Simulation summary

Formula & Space group & Case & Functional & Remark & Magnetic moment [Bohr magnetons per atom] & expt. \\
\hline
CuAl2O4 & Fd-3m & +1% uniaxial strain along [111] & HSE06 & - & 0.14 & - \\
FeCo3Pt & P21/m & +1.5% biaxial strain in the (001) plane & HISS & doubtful: the cells may be in different spin or electronic states, so their differences needn't come from the stated change & 1.91 & - \\
orthorhombic O3 Ru1 Sr1 & Imma & - & PBEsol & - & 0.35 & O3 Ru1 Sr1 (orthorhombic perovskite, Pnma): saturation moment per atom 0.28 μB \\
tetragonal Co1 Ni1 Si2 V2 & P$\bar{4}$m2 & +0.5% biaxial strain in the (001) plane & AM05 & doubtful & 0.00 & - \\